{"formula": "Cu2AgPSe4", "sg": "I-42m", "xc": "MPB, on r²SCAN with the gap of HSE06", "least pitch of two waveguides at 1550 nm [nm]": 1177}
{"formula": "LiAsSe2", "sg": "Cc", "xc": "MPB, on r²SCAN+rVV10 with the gap of HSE06", "least pitch of two waveguides at 1550 nm [nm]": 893}
{"formula": "SnCdTe2", "sg": "P3m1", "xc": "MPB, on r²SCAN+rVV10 with the gap of HSE06", "least pitch of two waveguides at 1550 nm [nm]": 888}
{"formula": "MgCd2GeTe2Se2", "sg": "R3m", "xc": "MPB, on r²SCAN+rVV10 with the gap of HSE06", "least pitch of two waveguides at 1550 nm [nm]": 1019}
{"formula": "Cd2GeTe2Se", "sg": "R3m", "xc": "MPB, on r²SCAN+rVV10 with the gap of HSE06", "least pitch of two waveguides at 1550 nm [nm]": 980}
{"formula": "AgGeSbSe3", "sg": "Cc", "xc": "MPB, on r²SCAN with the gap of HSE06", "least pitch of two waveguides at 1550 nm [nm]": 859}